DFT results

Q: What does r2SCAN+rVV10 give for YAuTe2 (space group Amm2) (remark: metallic, and in good metals electrons carry most of the heat)?
A: The bulk over shear modulus is 1.98, the longitudinal sound speed is 3.56 km/s, the transverse sound speed is 1.95 km/s, the mean sound speed is 2.18 km/s, the Debye temperature is 216 K and the minimum lattice thermal conductivity is 0.46 W/(m K).

Task: estimate the r2SCAN result for NbNiAuZn (space group P4mm) (remark: metallic, and in good metals electrons carry most of the heat).
Answer: bulk over shear modulus 3.43, longitudinal sound speed 4.49 km/s, transverse sound speed 2.06 km/s, mean sound speed 2.32 km/s, Debye temperature 282 K and minimum lattice thermal conductivity 0.80 W/(m K)

Q: What does r2SCAN+rVV10 give for C5H6AgClN2O4 (space group P-1)?
A: The bulk over shear modulus is 3.01, the longitudinal sound speed is 3.40 km/s, the transverse sound speed is 1.63 km/s, the mean sound speed is 1.83 km/s, the Debye temperature is 248 K and the minimum lattice thermal conductivity is 0.76 W/(m K).

Task: estimate the r2SCAN+rVV10 result for TiTaBi (space group P4/nmm) (remark: metallic, and in good metals electrons carry most of the heat).
Answer: bulk over shear modulus 2.39, longitudinal sound speed 2.96 km/s, transverse sound speed 1.53 km/s, mean sound speed 1.72 km/s, Debye temperature 182 K and minimum lattice thermal conductivity 0.43 W/(m K)

Task: estimate the r2SCAN+rVV10 result for C10H10Cl2N2 (space group P-1).
Answer: bulk over shear modulus 2.16, longitudinal sound speed 3.47 km/s, transverse sound speed 1.86 km/s, mean sound speed 2.08 km/s, Debye temperature 281 K and minimum lattice thermal conductivity 0.83 W/(m K)

Task: estimate the r2SCAN result for Co22B6Sb (space group Fm-3m) (remark: metallic, and in good metals electrons carry most of the heat).
Answer: bulk over shear modulus 2.19, longitudinal sound speed 6.60 km/s, transverse sound speed 3.52 km/s, mean sound speed 3.93 km/s, Debye temperature 545 K and minimum lattice thermal conductivity 1.6 W/(m K)

In the lab, NbSe2 (P63/mmc) shows a Debye temperature of 210 K.
Q: What does r2SCAN+rVV10 give for 4H-NbSe2 (space group P-6m2) (remark: metallic, and in good metals electrons carry most of the heat)?
A: The bulk over shear modulus is 1.70, the longitudinal sound speed is 3.60 km/s, the transverse sound speed is 2.07 km/s, the mean sound speed is 2.30 km/s, the Debye temperature is 243 K and the minimum lattice thermal conductivity is 0.54 W/(m K).

Task: estimate the r2SCAN result for CuGa2Al6 (space group Immm) (remark: metallic, and in good metals electrons carry most of the heat).
Answer: bulk over shear modulus 3.14, longitudinal sound speed 5.52 km/s, transverse sound speed 2.61 km/s, mean sound speed 2.93 km/s, Debye temperature 336 K and minimum lattice thermal conductivity 0.88 W/(m K)

Q: What does r2SCAN give for ThCr2Si2-type HoIr2Si2 (remark: metallic, and in good metals electrons carry most of the heat)?
A: The bulk over shear modulus is 1.68, the longitudinal sound speed is 5.29 km/s, the transverse sound speed is 3.05 km/s, the mean sound speed is 3.39 km/s, the Debye temperature is 398 K and the minimum lattice thermal conductivity is 0.99 W/(m K).

Task: estimate the r2SCAN result for HfZrTiNb (space group P4mm) (remark: metallic, and in good metals electrons carry most of the heat).
Answer: bulk over shear modulus 2.95, longitudinal sound speed 4.40 km/s, transverse sound speed 2.13 km/s, mean sound speed 2.39 km/s, Debye temperature 261 K and minimum lattice thermal conductivity 0.65 W/(m K)

Task: estimate the r2SCAN+rVV10 result for BiSbS3 (space group Pnma).
Answer: bulk over shear modulus 1.79, longitudinal sound speed 3.24 km/s, transverse sound speed 1.84 km/s, mean sound speed 2.04 km/s, Debye temperature 208 K and minimum lattice thermal conductivity 0.45 W/(m K)

Q: What does r2SCAN give for ordered BeSe0.5S0.5 (space group P-4m2)?
A: The bulk over shear modulus is 1.40, the longitudinal sound speed is 7.12 km/s, the transverse sound speed is 4.31 km/s, the mean sound speed is 4.76 km/s, the Debye temperature is 565 K and the minimum lattice thermal conductivity is 1.4 W/(m K).

Task: estimate the r2SCAN result for Sc4MgHf2 (space group R-3m) (remark: metallic, and in good metals electrons carry most of the heat).
Answer: bulk over shear modulus 1.58, longitudinal sound speed 4.64 km/s, transverse sound speed 2.72 km/s, mean sound speed 3.02 km/s, Debye temperature 312 K and minimum lattice thermal conductivity 0.68 W/(m K)

Task: estimate the r2SCAN+rVV10 result for C18H12N2O4 (space group P-1).
Answer: bulk over shear modulus 2.06, longitudinal sound speed 3.70 km/s, transverse sound speed 2.01 km/s, mean sound speed 2.24 km/s, Debye temperature 309 K and minimum lattice thermal conductivity 0.92 W/(m K)

Q: What does r2SCAN+rVV10 give for K2ZnSiTe4 (space group I-42m)?
A: The bulk over shear modulus is 1.58, the longitudinal sound speed is 3.09 km/s, the transverse sound speed is 1.81 km/s, the mean sound speed is 2.00 km/s, the Debye temperature is 190 K and the minimum lattice thermal conductivity is 0.38 W/(m K).

Q: What does r2SCAN give for LaCu8Al4 (space group I4/mmm) (remark: metallic, and in good metals electrons carry most of the heat)?
A: The bulk over shear modulus is 2.84, the longitudinal sound speed is 4.98 km/s, the transverse sound speed is 2.44 km/s, the mean sound speed is 2.74 km/s, the Debye temperature is 334 K and the minimum lattice thermal conductivity is 0.92 W/(m K).

Q: What does r2SCAN give for Y2RhPt3Ga4 (space group P-4m2) (remark: metallic, and in good metals electrons carry most of the heat)?
A: The bulk over shear modulus is 5.97, the longitudinal sound speed is 4.08 km/s, the transverse sound speed is 1.51 km/s, the mean sound speed is 1.71 km/s, the Debye temperature is 194 K and the minimum lattice thermal conductivity is 0.57 W/(m K).

Task: estimate the r2SCAN result for Nb6FeCo (space group Pm-3) (remark: metallic, and in good metals electrons carry most of the heat).
Answer: bulk over shear modulus 2.31, longitudinal sound speed 5.78 km/s, transverse sound speed 3.03 km/s, mean sound speed 3.39 km/s, Debye temperature 396 K and minimum lattice thermal conductivity 1.0 W/(m K)

Q: What does r2SCAN+rVV10 give for Ba4BiI5 (space group Immm)?
A: The bulk over shear modulus is 1.95, the longitudinal sound speed is 2.60 km/s, the transverse sound speed is 1.44 km/s, the mean sound speed is 1.60 km/s, the Debye temperature is 131 K and the minimum lattice thermal conductivity is 0.23 W/(m K).

Q: What does r2SCAN give for YAlGe2 (space group I4/mmm) (remark: metallic, and in good metals electrons carry most of the heat)?
A: The bulk over shear modulus is 1.48, the longitudinal sound speed is 4.88 km/s, the transverse sound speed is 2.91 km/s, the mean sound speed is 3.22 km/s, the Debye temperature is 352 K and the minimum lattice thermal conductivity is 0.80 W/(m K).

Q: What does r2SCAN give for La6ZnGa5 (space group Immm) (remark: metallic, and in good metals electrons carry most of the heat)?
A: The bulk over shear modulus is 1.86, the longitudinal sound speed is 3.82 km/s, the transverse sound speed is 2.14 km/s, the mean sound speed is 2.38 km/s, the Debye temperature is 237 K and the minimum lattice thermal conductivity is 0.50 W/(m K).

Q: What does r2SCAN+rVV10 give for C11H7Co2N3O7 (space group P-1)?
A: The bulk over shear modulus is 2.03, the longitudinal sound speed is 5.48 km/s, the transverse sound speed is 2.99 km/s, the mean sound speed is 3.33 km/s, the Debye temperature is 463 K and the minimum lattice thermal conductivity is 1.4 W/(m K).

Q: What does r2SCAN give for V2Ni3Ru3 (space group Pmmm) (remark: metallic, and in good metals electrons carry most of the heat)?
A: The bulk over shear modulus is 2.02, the longitudinal sound speed is 6.69 km/s, the transverse sound speed is 3.66 km/s, the mean sound speed is 4.08 km/s, the Debye temperature is 528 K and the minimum lattice thermal conductivity is 1.5 W/(m K).

Task: estimate the r2SCAN+rVV10 result for Sr5SbP2 (space group I4/mcm).
Answer: bulk over shear modulus 1.34, longitudinal sound speed 4.31 km/s, transverse sound speed 2.64 km/s, mean sound speed 2.91 km/s, Debye temperature 273 K and minimum lattice thermal conductivity 0.53 W/(m K)

Task: estimate the r2SCAN result for CaInSn2 (space group P4/mmm) (remark: metallic, and in good metals electrons carry most of the heat).
Answer: bulk over shear modulus 3.11, longitudinal sound speed 3.31 km/s, transverse sound speed 1.57 km/s, mean sound speed 1.77 km/s, Debye temperature 177 K and minimum lattice thermal conductivity 0.41 W/(m K)

Q: What does r2SCAN give for SrLa2HfO6 (space group R3)?
A: The bulk over shear modulus is 2.26, the longitudinal sound speed is 5.15 km/s, the transverse sound speed is 2.72 km/s, the mean sound speed is 3.04 km/s, the Debye temperature is 360 K and the minimum lattice thermal conductivity is 0.93 W/(m K).

Task: estimate the r2SCAN result for YbRu3B2 (space group P6/mmm) (remark: metallic, and in good metals electrons carry most of the heat).
Answer: bulk over shear modulus 2.29, longitudinal sound speed 5.83 km/s, transverse sound speed 3.06 km/s, mean sound speed 3.42 km/s, Debye temperature 434 K and minimum lattice thermal conductivity 1.2 W/(m K)

Task: estimate the r2SCAN result for Sr2CaRh4As3 (space group P-4m2) (remark: metallic, and in good metals electrons carry most of the heat).
Answer: bulk over shear modulus 2.29, longitudinal sound speed 4.71 km/s, transverse sound speed 2.47 km/s, mean sound speed 2.77 km/s, Debye temperature 306 K and minimum lattice thermal conductivity 0.74 W/(m K)

Task: estimate the r2SCAN result for BaSc2O4 (space group C2/c).
Answer: bulk over shear modulus 1.96, longitudinal sound speed 6.63 km/s, transverse sound speed 3.65 km/s, mean sound speed 4.07 km/s, Debye temperature 503 K and minimum lattice thermal conductivity 1.3 W/(m K)

Q: What does r2SCAN give for Ca2InGa6 (space group P-3m1) (remark: metallic, and in good metals electrons carry most of the heat)?
A: The bulk over shear modulus is 2.51, the longitudinal sound speed is 3.98 km/s, the transverse sound speed is 2.03 km/s, the mean sound speed is 2.28 km/s, the Debye temperature is 247 K and the minimum lattice thermal conductivity is 0.59 W/(m K).

Q: What does r2SCAN give for Ti5GaAl2 (space group I4/mmm) (remark: metallic, and in good metals electrons carry most of the heat)?
A: The bulk over shear modulus is 1.84, the longitudinal sound speed is 6.67 km/s, the transverse sound speed is 3.75 km/s, the mean sound speed is 4.17 km/s, the Debye temperature is 492 K and the minimum lattice thermal conductivity is 1.2 W/(m K).

Task: estimate the r2SCAN result for Pt4AgZn5 (space group P4/mmm) (remark: metallic, and in good metals electrons carry most of the heat).
Answer: bulk over shear modulus 2.71, longitudinal sound speed 4.20 km/s, transverse sound speed 2.09 km/s, mean sound speed 2.34 km/s, Debye temperature 286 K and minimum lattice thermal conductivity 0.78 W/(m K)